First-principles data

| Formula | Space group | Functional | Electron effective mass [m₀] |
|---|---|---|---|
| BaAl<sub>2</sub>PbO<sub>6</sub> | R-3 | DFT-r2SCAN | 0.50 |